Al2Ti3Zr3Si (No. 189), on the lattice of Zr3Ti3Sn2Si by GGA-PBEsol → density of electronic states g(E) within roughly 0.2 eV on either side of the Fermi level 1.212 states/eV per atom
IrLiRb2Br6 (No. 164) by TM (remark: doubtful) → hole conductivity effective mass (directional harmonic mean) 2.011 m_e
Al4GeAs2Se (No. 121) by MACE-MPA-0+D3(BJ) (machine-learned potential) → volume per atom 23.0 Å³ per atom
AgTi2 (No. 139), -1% uniaxial strain along [001] by HSE → volume per atom 17.1 Å³ per atom
GaScAl (No. 194) by r²SCAN → density of electronic states g(E) within roughly 0.2 eV on either side of the Fermi level 0.672 states/eV per atom
GaB2 (No. 191) by DFT-LDA (remark: without LO-TO splitting) → highest phonon wavenumber at q = 0 (without LO–TO splitting) 901 cm⁻¹
AgScSr2O4 (No. 123), on the lattice of Ba2ScAgO4 by CAM-B3LYP → calculated smallest direct gap 6.330 eV
NaAlAsH (P63mc), -2% uniaxial strain along [11-20] by PET-OMAD-S (machine-learned potential) → volume per atom 18.3 Å³ per atom
Al3CuNi2Y3 (No. 189) by GGA-PBEsol → lowest ω_opt(Γ) (< 0 if imaginary) 118.2 cm⁻¹, 300 K lattice-scattering resistivity in the basal plane 50.63 micro-ohm cm, ρc (phonon-limited, 300 K) 18.09 micro-ohm cm, λe-ph 0.408, average distance an electron travels between collisions at 300 K 4.736 nm
Cd2Cu (No. 225) by PET-OMAD-S (machine-learned potential) → volume per atom 19.5 Å³ per atom
BiCa2Sb2 (No. 71), +2.4% biaxial strain in the (100) plane by r²SCAN → unit-cell parameter a 4.271 angstrom, b-axis length 7.948 angstrom, lattice parameter c 9.209 angstrom, theoretical density 5.658 g/cm^3, average nearest-neighbor distance 3.246 angstrom, minimum distance from Sb to its nearest neighbors 3.168 angstrom
AlGa4Sb5 (No. 82) by PET-OMAD-S (machine-learned potential) → volume per atom 28.6 Å³ per atom